DFT results

When the Mg interstitial (Mgᵢ) in diamond cubic Si [Fd3̄m] (charge +1, spin 1/2, about Td symmetry, nucleus: Si with 4 Si at 2.34 to 2.35 Å, 4.84 Å from the atom with the most spin, mean of 4 alike) is calculated with PBEsol on HSE06 geometries (remark: probably depends on the cell's size; sensitive to the k-mesh; the isotropic part lacks core polarization), the Fermi-contact hyperfine coupling a for silicon-29 is -55.7 MHz and the ²⁹Si anisotropic HFCC A_aniso (A∥ = A_iso + 2A_aniso) is -1.76 MHz. When F on C's site next to Ge on Si's site in 4H-SiC [P63mc] (4H polytype, charge 0, spin 1/2, on the hexagonal site of Si and the quasi-cubic site of C, about C1 symmetry, nucleus: Si with 4 C at 1.86 to 1.89 Å, 3.33 Å from the atom with the most spin) is calculated with r²SCAN on HSE06 geometries (remark: the isotropic part lacks core polarization), the Fermi-contact hyperfine coupling a for silicon-29 is -46.4 MHz and the ²⁹Si anisotropic HFCC A_aniso (A∥ = A_iso + 2A_aniso) is -3.58 MHz. When the La-Si pair (La_Al–Si_Al) in α-Al₂O₃ (charge 0, spin 1/2, about C1 symmetry, nucleus: Si with 3 O at 1.69 to 1.72 Å, part of the defect and with the most spin) is calculated with DD-PBE0 on HSE06 geometries (remark: this charge is never the stable one; the isotropic part lacks core polarization), the Fermi-contact hyperfine coupling a for silicon-29 is -2175 MHz and the ²⁹Si anisotropic HFCC A_aniso (A∥ = A_iso + 2A_aniso) is -51.9 MHz. When the Hf-vacancy pair (Hf_Si–V_N) in beta-Si₃N₄ [P6₃/m] (charge -2, spin 1/2, on the N site with 3 Si at a mean 1.74 Å, about Cs symmetry, nucleus: Si with 4 N at 1.68 to 1.76 Å, 3.06 Å from the atom with the most spin) is calculated with PBEsol on HSE06 geometries (remark: the isotropic part lacks core polarization), the Fermi-contact hyperfine coupling a for silicon-29 is -9.22 MHz and the ²⁹Si anisotropic HFCC A_aniso (A∥ = A_iso + 2A_aniso) is -3.23 MHz. When Co on the Hf site (Co_Hf) in zircon-type HfSiO₄ (charge 0, spin 5/2, about Cs symmetry, nucleus: Si with 4 O at 1.58 to 1.66 Å, 3.3 Å from the atom with the most spin) is calculated with DD-PBE0 on HSE06 geometries (remark: the isotropic part lacks core polarization), the Fermi-contact hyperfine coupling a for silicon-29 is 5.97 MHz and the ²⁹Si anisotropic HFCC A_aniso (A∥ = A_iso + 2A_aniso) is -0.27 MHz. When Sn on Si's site next to Zr on Si's site in α-quartz SiO2 [P3221] (charge +1, spin 1/2, about C1 symmetry, nucleus: Si with 4 O at 1.59 to 1.63 Å, 3.71 Å from the atom with the most spin) is calculated with DD-PBE0 on HSE06 geometries (remark: the isotropic part lacks core polarization), the Fermi-contact hyperfine coupling a for silicon-29 is 0.95 MHz and the ²⁹Si anisotropic HFCC A_aniso (A∥ = A_iso + 2A_aniso) is -0.32 MHz. We ran r²SCAN on HSE06 geometries on interstitial vanadium (V, which isn't a vacancy) in zinc-blende SiGe [F-43m] (an ordered alloy, charge +2, spin 3/2, about Td symmetry, nucleus: Si with 4 Ge at 2.39 to 2.40 Å, 4.62 Å from the atom with the most spin, mean of 12 alike) (remark: the isotropic part lacks core polarization) and found that its Fermi-contact hyperfine coupling a for silicon-29 is 0.04 MHz and its ²⁹Si anisotropic HFCC A_aniso (A∥ = A_iso + 2A_aniso) is 0.17 MHz. When the Fe-Si pair (Fe_Ga–Si_Ga) in wurtzite GaN [P6₃mc] (charge +1, spin 5/2, about C1 symmetry, nucleus: Si with 4 N at 1.77 to 1.79 Å, part of the defect, 3.18 Å from the atom with the most spin) is calculated with DD-PBE0 on HSE06 geometries (remark: the isotropic part lacks core polarization), the Fermi-contact hyperfine coupling a for silicon-29 is -2.19 MHz and the ²⁹Si anisotropic HFCC A_aniso (A∥ = A_iso + 2A_aniso) is -0.47 MHz. We ran r²SCAN on HSE06 geometries on N on the O site (N_O) in ZrSiO₄ [I4₁/amd] (charge +3, spin 1, about C1 symmetry, nucleus: Si with 4 O at 1.58 to 1.77 Å, 2.41 Å from the atom with the most spin) (remark: this charge is never the stable one; a lower, rearranged state exists; the isotropic part lacks core polarization) and found that its Fermi-contact hyperfine coupling a for silicon-29 is -23.1 MHz and its ²⁹Si anisotropic HFCC A_aniso (A∥ = A_iso + 2A_aniso) is -2.37 MHz. We ran HSE06 hybrid DFT on Mg on Al's site next to Si on Al's site in wurtzite AlN [P63mc] (charge +1, spin 1/2, about C1 symmetry, nucleus: Si with 4 N at 1.74 to 1.79 Å, part of the defect, 3.78 Å from the atom with the most spin) (remark: the isotropic part lacks core polarization) and found that its Fermi-contact hyperfine coupling a for silicon-29 is 1.03 MHz and its ²⁹Si anisotropic HFCC A_aniso (A∥ = A_iso + 2A_aniso) is -0.23 MHz. When the Sc-Si pair (Sc_Hf–Si_Hf) in baddeleyite-type HfO₂ (charge -2, spin 1/2, about C1 symmetry, nucleus: Si with 3 O at 1.66 to 1.68 Å, part of the defect and with the most spin) is calculated with HSE06 hybrid DFT (remark: the isotropic part lacks core polarization), the Fermi-contact hyperfine coupling a for silicon-29 is -1630 MHz and the ²⁹Si anisotropic HFCC A_aniso (A∥ = A_iso + 2A_aniso) is -61.2 MHz. We ran HSE06 hybrid DFT on the C-C pair (C_N–C_N) in Si₂N₂O [Cmc2₁] (charge 0, spin 1, about C1 symmetry, nucleus: Si with 1 O at 1.62 Å, 1 N at 1.72 Å and 2 C at 1.81 to 1.82 Å, 1.82 Å from the atom with the most spin) (remark: the isotropic part lacks core polarization) and found that its Fermi-contact hyperfine coupling a for silicon-29 is 31.5 MHz and its ²⁹Si anisotropic HFCC A_aniso (A∥ = A_iso + 2A_aniso) is -1.10 MHz. We ran PBEsol on HSE06 geometries on the N-Si pair (N_O–Si_Zr) in monoclinic ZrO₂ (charge 0, spin 1/2, on the O site with 4 Zr at a mean 2.21 Å, about C1 symmetry, nucleus: Si with 3 O at 1.65 to 1.70 Å and 1 N at 1.77 Å, part of the defect, 1.77 Å from the atom with the most spin) (remark: this charge is never the stable one; the isotropic part lacks core polarization) and found that its Fermi-contact hyperfine coupling a for silicon-29 is 33.8 MHz and its ²⁹Si anisotropic HFCC A_aniso (A∥ = A_iso + 2A_aniso) is 1.03 MHz.